Task: estimate the transition-state theory on ωB97M-V//r²SCAN+rVV10 result for bis(ethylcyclopentadienyl)ruthenium adsorbed on a full inhibitor layer of acetic acid (bound by AcOH + OH* → C2H3O2* + H2O; 5.4 per nm²), less one molecule per cell, on amorphous Al2O3 with 7.2 OH per nm² (1.11 nm² cell, gas at 10 Pa) (remark: not checked against measurements; one patch of a glass that a learned potential made; the reference layer relaxed to a lower form; the slab has a lower form; with estimated vibrations).
Answer: common logarithm of the fraction of sites occupied by the intact molecule at equilibrium at 250 °C, disregarding reactions -5.8

Q: What does transition-state theory on optB88-vdW//r²SCAN+rVV10 give for H2 adsorbed on a full inhibitor layer of bis(dimethylamino)dimethylsilane (bound by SiMe2(NMe2)2 + H* → SiC4H12N* + C2H7N; 3.1 per nm²) on amorphous Ta2O5 with 4.7 OH per nm² (1.27 nm² cell, gas at 10 Pa) (remark: r2SCAN+rVV10 missed its lab check on layers' densities and losses; one patch of a glass that a learned potential made; the slab has a lower form)?
A: The common logarithm of the fraction of sites occupied by the intact molecule at equilibrium at 250 °C, disregarding reactions is -6.4.

Task: estimate the transition-state theory on HSE06-D3(BJ)//r²SCAN+rVV10 result for (cyclopentadienyl)tris(dimethylamido)hafnium adsorbed on a full inhibitor layer of butyl(dimethylamino)dimethylsilane (bound by SiMe2(nBu)(NMe2) + H* → SiC6H15* + C2H7N; 2.5 per nm²) on amorphous HfO2 with 6.7 OH per nm² (1.19 nm² cell, gas at 10 Pa) (remark: not checked against measurements; one patch of a glass that a learned potential made; with estimated vibrations).
Answer: common logarithm of the fraction of sites occupied by the intact molecule at equilibrium at 250 °C, disregarding reactions -8.2

Task: estimate the transition-state theory on HSE06-D3(BJ)//r²SCAN+rVV10 result for HfCl4 adsorbed on a full inhibitor layer of CF3COOH (bound by CF3COOH + OH* → C2O2F3* + H2O; 3.4 per nm²) on a-SiO₂ with a surface OH coverage of 4.1 per nm² (1.45 nm² cell, gas at 10 Pa) (remark: not checked against measurements; one patch of a glass that a learned potential made; the slab has a lower form; with estimated vibrations).
Answer: common logarithm of the fraction of sites occupied by the intact molecule at equilibrium at 250 °C, disregarding reactions -7.8

Task: estimate the transition-state theory on optB88-vdW//r²SCAN+rVV10 result for MoO2Cl2 adsorbed on a full inhibitor layer of acetylacetone (enol) (bound by Hacac → C5H7O2* + ½ H2; 2.7 per nm²), less one molecule per cell, on W (110), bare (1.48 nm² cell, gas at 10 Pa) (remark: not checked against measurements; its electronic state is in doubt; with estimated vibrations).
Answer: common logarithm of the fraction of sites occupied by the intact molecule at equilibrium at 400 °C, disregarding reactions 0.0

Task: estimate the transition-state theory on optB88-vdW//r²SCAN+rVV10 result for MoCl5 adsorbed on a full inhibitor layer of thiophene (bound by thiophene → C4H4S*; 2.6 per nm²) on Mo (110), bare (1.54 nm² cell, gas at 10 Pa) (remark: not checked against measurements; with estimated vibrations).
Answer: common logarithm of the fraction of sites occupied by the intact molecule at equilibrium at 400 °C, disregarding reactions 0.0

Task: estimate the transition-state theory on rev-vdW-DF2//r²SCAN+rVV10 result for bis(dimethylamino)dimethylsilane adsorbed on OH/NH-covered β-Si₃N₄(0001), with 6.0 OH nm⁻² and 6.0 NH nm⁻² (1.50 nm² cell, gas at 10 Pa) (remark: not checked against measurements; the slab has a lower form).
Answer: common logarithm of the fraction of sites occupied by the intact molecule at equilibrium at 250 °C, disregarding reactions -5.9

Task: estimate the transition-state theory on optB88-vdW//r²SCAN+rVV10 result for HfCl4 adsorbed on a full inhibitor layer of methanesulfonic acid (bound by MeSO3H → CH3SO3* + ½ H2; 5.7 per nm²) on Ru (0001), bare (1.57 nm² cell, gas at 10 Pa) (remark: not checked against measurements; with estimated vibrations).
Answer: common logarithm of the fraction of sites occupied by the intact molecule at equilibrium at 250 °C, disregarding reactions 0.0

Q: What does transition-state theory on r²SCAN+rVV10 give for tricarbonyl(trimethylenemethane)ruthenium adsorbed on a full inhibitor layer of hexanethiol (bound by HexSH → C6H13S* + ½ H2; 5.6 per nm²), less one molecule per cell, on clean TiN(100) (1.78 nm² cell, gas at 10 Pa) (remark: not checked against measurements; its electronic state is in doubt; with estimated vibrations)?
A: The common logarithm of the fraction of sites occupied by the intact molecule at equilibrium at 250 °C, disregarding reactions is -9.0.

Task: estimate the transition-state theory on optB88-vdW//r²SCAN+rVV10 result for bis(acetylacetonato)dioxomolybdenum adsorbed on bare C54 TiSi₂(001) surface (1.57 nm² cell, gas at 10 Pa) (remark: not checked against measurements; includes a rearrangement of the surface; the slab has a lower form).
Answer: common logarithm of the fraction of sites occupied by the intact molecule at equilibrium at 250 °C, disregarding reactions 0.0

Q: What does transition-state theory on rev-vdW-DF2//r²SCAN+rVV10 give for methoxo(methyl)bis(methylcyclopentadienyl)hafnium adsorbed on dimerized Si(100)-(2×1) surface saturated with one H atom per dimer atom (1.18 nm² cell, gas at 10 Pa) (remark: not checked against measurements)?
A: The common logarithm of the fraction of sites occupied by the intact molecule at equilibrium at 250 °C, disregarding reactions is -9.3.

Q: What does transition-state theory on optB88-vdW//r²SCAN+rVV10 give for tricarbonyl(trimethylenemethane)ruthenium adsorbed on a full inhibitor layer of acetylacetone (enol) (bound by Hacac + OH* → C5H7O2* + H2O; 3.0 per nm²) on hydroxylated m-ZrO₂(-111) with 4.5 bridging OH/nm² (1.33 nm² cell, gas at 10 Pa) (remark: not checked against measurements; with estimated vibrations)?
A: The common logarithm of the fraction of sites occupied by the intact molecule at equilibrium at 250 °C, disregarding reactions is -8.5.

Q: What does transition-state theory on ωB97M-V//r²SCAN+rVV10 give for HfCl4 adsorbed on a full inhibitor layer of acetic acid (bound by AcOH + OH* → C2H3O2* + H2O; 3.4 per nm²) on a-WO₃ with 4.1 OH/nm² (W native oxide model) (1.46 nm² cell, gas at 10 Pa) (remark: not checked against measurements; one patch of a glass that a learned potential made; with estimated vibrations)?
A: The common logarithm of the fraction of sites occupied by the intact molecule at equilibrium at 250 °C, disregarding reactions is -0.2.

Q: What does transition-state theory on optB88-vdW//r²SCAN+rVV10 give for BCl3 adsorbed on dimerized Ge(100)-(2×1) surface saturated with one H atom per dimer atom (1.28 nm² cell, gas at 10 Pa) (remark: not checked against measurements)?
A: The common logarithm of the fraction of sites occupied by the intact molecule at equilibrium at 250 °C, disregarding reactions is -9.1.

Task: estimate the transition-state theory on rev-vdW-DF2//r²SCAN+rVV10 result for RuO4 adsorbed on a full inhibitor layer of butylphosphonic acid (bound by BuPO3H2 → PC4H10O3* + ½ H2; 5.4 per nm²) on Cu (111), bare (1.48 nm² cell, gas at 10 Pa) (remark: not checked against measurements; the adsorbed precursor is ionized, so this holds only at about one per cell; with estimated vibrations).
Answer: common logarithm of the fraction of sites occupied by the intact molecule at equilibrium at 250 °C, disregarding reactions -8.5